Computed values

triclinic Fe3Al2Si3 (P-1) was studied in r²SCAN + SOC (remark: The undoped crystal's own electrons and holes change the coefficient by 10 μV/K or more up to 10¹⁹ per cm³ at 600 K and up to 10²⁰ at 900 K, and the second set's often at heavier doping and lower temperature too. Those values hang on the gap, and on giving electrons and holes the same relaxation time. HSE06 gives these bands a gap of 1.00 eV), where its intrinsic thermopower at 300 K with a scattering rate proportional to the density of states equals 690 μV K⁻¹, its intrinsic thermopower at 600 K with a scattering rate proportional to the density of states equals 360 μV K⁻¹ and its intrinsic thermopower at 900 K with a scattering rate proportional to the density of states equals 243 μV K⁻¹.
Within r²SCAN + SOC, monoclinic AgHg2InSe4 (Cm) (remark: The undoped crystal's own electrons and holes change the coefficient by 10 μV/K or more up to 10¹⁹ per cm³ at 300 K, up to 10²⁰ at 600 K and up to 10²⁰ at 900 K, and the second set's often at heavier doping and lower temperature too. Those values, of which some even have their sign reversed, hang on the gap, and on giving electrons and holes the same relaxation time. r2SCAN usually makes a gap too narrow. HSE06 gives these bands a gap of 0.23 eV) is found to have an intrinsic thermopower at 300 K with a scattering rate proportional to the density of states of -112 μV K⁻¹, an intrinsic thermopower at 600 K with a scattering rate proportional to the density of states of -77 μV K⁻¹ and an intrinsic thermopower at 900 K with a scattering rate proportional to the density of states of -63 μV K⁻¹.
Within HSE06 + SOC, tetragonal SnSiSe4 (P-42c) is found to have an intrinsic thermopower at 900 K with a scattering rate proportional to the density of states of -631 μV K⁻¹.
Within HSE06 + SOC, monoclinic In6Se7 (P2_1/m) is found to have an intrinsic thermopower at 300 K with a scattering rate proportional to the density of states of -172 μV K⁻¹, an intrinsic thermopower at 600 K with a scattering rate proportional to the density of states of -110 μV K⁻¹ and an intrinsic thermopower at 900 K with a scattering rate proportional to the density of states of -75 μV K⁻¹.
orthorhombic Y2GeTaN5 (Cmc2_1) was studied in r²SCAN + SOC (remark: The undoped crystal's own electrons and holes change the coefficient by 10 μV/K or more up to 10¹⁸ per cm³ at 600 K and up to 10¹⁹ at 900 K, and the second set's often at heavier doping and lower temperature too. Those values, of which some even have their sign reversed, hang on the gap, and on giving electrons and holes the same relaxation time. r2SCAN usually makes a gap too narrow. HSE06 gives these bands a gap of 1.14 eV), where its intrinsic thermopower at 300 K with a scattering rate proportional to the density of states equals -716 μV K⁻¹, its intrinsic thermopower at 600 K with a scattering rate proportional to the density of states equals -434 μV K⁻¹ and its intrinsic thermopower at 900 K with a scattering rate proportional to the density of states equals -337 μV K⁻¹.
orthorhombic In2Ga3As3S3 (Pmm2) was studied in HSE06 + SOC, where its intrinsic thermopower at 900 K with a scattering rate proportional to the density of states equals -905 μV K⁻¹.
Within r²SCAN + SOC, orthorhombic IrGa2 (Cmcm) (remark: The undoped crystal's own electrons and holes change the coefficient by 10 μV/K or more up to 10²¹ per cm³ at 300 K, up to 10²¹ at 600 K and up to 10²¹ at 900 K, and the second set's often at heavier doping and lower temperature too. Those values hang on the overlap, and on giving electrons and holes the same relaxation time. HSE06 gives these bands no gap) is found to have an intrinsic thermopower at 300 K with a scattering rate proportional to the density of states of 1 μV K⁻¹, an intrinsic thermopower at 600 K with a scattering rate proportional to the density of states of 4 μV K⁻¹ and an intrinsic thermopower at 900 K with a scattering rate proportional to the density of states of 8 μV K⁻¹.
tetragonal Cu2InGaS4 (I-4) was studied in HSE06 + SOC, where its intrinsic thermopower at 900 K with a scattering rate proportional to the density of states equals -908 μV K⁻¹.
CuScTe2 (C2/m) was studied in HSE06 + SOC, where its intrinsic thermopower at 300 K with a scattering rate proportional to the density of states equals 763 μV K⁻¹, its intrinsic thermopower at 600 K with a scattering rate proportional to the density of states equals 394 μV K⁻¹ and its intrinsic thermopower at 900 K with a scattering rate proportional to the density of states equals 279 μV K⁻¹.
Within HSE06 + SOC, AgIn3Sb2Te2 (P-4m2) is found to have an intrinsic thermopower at 300 K with a scattering rate proportional to the density of states of -432 μV K⁻¹, an intrinsic thermopower at 600 K with a scattering rate proportional to the density of states of -205 μV K⁻¹ and an intrinsic thermopower at 900 K with a scattering rate proportional to the density of states of -138 μV K⁻¹.
trigonal copper gallium telluride (P3m1) was studied in r²SCAN + SOC (remark: The undoped crystal's own electrons and holes change the coefficient by 10 μV/K or more up to 10²⁰ per cm³ at 300 K, up to 10²¹ at 600 K and up to 10²¹ at 900 K, and the second set's often at heavier doping and lower temperature too. Those values, of which some even have their sign reversed, hang on the overlap, and on giving electrons and holes the same relaxation time. r2SCAN can close a real gap), where its intrinsic thermopower at 300 K with a scattering rate proportional to the density of states equals -20 μV K⁻¹, its intrinsic thermopower at 600 K with a scattering rate proportional to the density of states equals -17 μV K⁻¹ and its intrinsic thermopower at 900 K with a scattering rate proportional to the density of states equals -16 μV K⁻¹.
CuIn2AsTe2 (I-4m2) was studied in HSE06 + SOC, where its intrinsic thermopower at 300 K with a scattering rate proportional to the density of states equals -738 μV K⁻¹, its intrinsic thermopower at 600 K with a scattering rate proportional to the density of states equals -361 μV K⁻¹ and its intrinsic thermopower at 900 K with a scattering rate proportional to the density of states equals -236 μV K⁻¹.